HSE06 on r2SCAN geometries gives an O atom (bonded to 1 In, 1 Ga and 1 Zn; 2.87 Å from the defect) at interstitial H (charge +1; as a hydroxyl; nearest metals Zn at 2.5 Å, In at 2.6 Å, Zn at 2.7 Å, Ga at 2.9 Å and Zn at 2.9 Å) in non-crystalline In–Ga–Zn oxide with [In]:[Ga]:[Zn] = 2:1:1 (remark: such values missed their lab check; a learned potential made the glass; includes a lasting rearrangement of the glass) a quadrupole coupling C_Q of ¹⁷O of 4.47 MHz.